DFT results

LaB4C4 (space group P-6m2) / MACE-MPA-0 (machine-learned potential) / volume 12.7 Å³ per atom